First-principles data

Ca2AgIn (Pmma), (110) surface, 9.1 Å film / DFT-PBEsol / work function Φ 3.14 eV
niobium cobalt germanide (NbCoGe) (No. 62), (100) surface plane, 9.4 Å film / vdW-DF3-opt2 / work function Φ 4.91 eV
Ag-Cu compound AgCu6 (No. 71), (010) surface plane, 3.5 Å film / DFT-HSE06 / work function Φ 4.46 eV
Pd-Au-Ni-Sn compound PdAuNiSn2 (No. 156), (11-20) surface plane, 6.5 Å film / DFT-PBEsol / work function Φ 4.57 eV
Nb-Cr-Fe compound Nb5Cr4Fe (No. 123), (110) surface plane, 8.6 Å film / r2SCAN+rVV10 / work function Φ 4.54 eV
Ti-Al compound Ti3Al (No. 59), (001) surface plane, 10.1 Å film / DFT (LDA) / work function Φ 3.72 eV
Ta-Nb-Mo compound TaNb2Mo3 (No. 51), (100) surface plane, 9.1 Å film / DFT-r2SCAN / work function Φ 4.60 eV
Sr-Ca-Ir compound SrCa2Ir (No. 63), (001) surface plane, 9.2 Å film / DFT (LDA) / work function Φ 1.82 eV
Nb-Mo compound Nb6Mo (No. 12), (100) surface plane, 10.2 Å film / DFT (LDA) / work function Φ 3.74 eV
Zr8CN2(010) surface (No. 12), 11.5 Å film / DFT-HSE06 / work function Φ 3.01 eV
Ag4Sn2Se5 (R-3m), (10-11) surface, 7.2 Å film / DFT-PBEsol / work function Φ 5.12 eV
V-Ir-Al compound VIr2Al8 (No. 71), (001) surface plane, 16.6 Å film / DFT-HSE06 / work function Φ 4.74 eV